Simulation summary

Task: estimate the PBE result for iodine on the sulfur site (site 1 of 4) in HgMg4ZnS4Se2 [Cm, #8] (1 in 8).
Answer: substitution energy 1.76 eV

Task: estimate the PBEsol result for Nb substituting for Hf in Hf2CO [R-3m] (1 in 14).
Answer: substitution energy 1.10 eV

Task: estimate the PBEsol result for indium on the germanium site in Ni2Ge [P63/mmc, #194] (1 in 12).
Answer: substitution energy 0.84 eV

Task: estimate the PET-MAD-S 1.6 (machine-learned potential) result for carbon on the nitrogen site (next to 3 Ti and 3 Zr) in HfZrTiN3 [P3m1, #156] (1 in 12).
Answer: substitution energy 1.32 eV

Task: estimate the r2SCAN+rVV10 result for aluminum on the zinc site in stannite CuZn2GaS4 (1 in 8).
Answer: substitution energy 1.19 eV

Q: What does PBEsol give for oxygen on the nitrogen site in TiN [P63/mmc, #194] (1 in 18)?
A: The substitution energy is -1.88 eV.

Q: What does PBEsol give for Nb substituting for Ti in TiAu2 [I4/mmm] (1 in 9)?
A: The substitution energy is 1.21 eV.

Q: What does PET-OMat-S (machine-learned potential) give for arsenic on the tellurium site (site 1 of 4) in Cd5SeTe4 [R3m, #160] (1 in 16)?
A: The substitution energy is 1.11 eV.

Task: estimate the MACE-MPA-0 (machine-learned potential) result for S substituting for N (next to 3 Al and 1 Ga) in Ga3AlN2P2 [P3m1] (1 in 8).
Answer: substitution energy -0.21 eV

Q: What does r2SCAN give for iron on the indium site in B2 PdIn (1 in 16)?
A: The substitution energy is 1.17 eV.

Task: estimate the SevenNet-0 (machine-learned potential) result for oxygen on the carbon site in Hf2CN [R-3m, #166] (1 in 7).
Answer: substitution energy -2.76 eV

Task: estimate the rev-vdW-DF2 result for vanadium on the molybdenum site in TaMoSe4 [P-6m2, #187] (under -0.75% of biaxial strain in the (0001) plane, 1 in 4) (remark: doubtful: it includes the strain energy of another functional's geometry).
Answer: substitution energy 0.08 eV

Q: What does vdW-DF-cx give for bismuth on the tellurium site in Mg3CTe [Pm-3m, #221] (1 in 8) (remark: doubtful: it includes the strain energy of another functional's geometry)?
A: The substitution energy is 1.62 eV.

Task: estimate the LDA result for iron on the copper site in AlCu [R-3m, #166] (1 in 16).
Answer: substitution energy -0.02 eV

Q: What does PBE give for calcium on the yttrium site in YAgF4 [R-3m, #166] (1 in 4)?
A: The substitution energy is 3.11 eV.

Task: estimate the PBE result for copper on a lattice site in fcc Ir (1 in 27).
Answer: substitution energy 0.73 eV